Within DFT (PBEsol), Al3Ga3N4As2 [Amm2] is found to have a longest As bond length in the first coordination shell of 2.571 Å.
In3Ga2P3As2 [Imm2] was studied in DFT-LDA, where its longest As bond length in the first coordination shell equals 2.578 Å.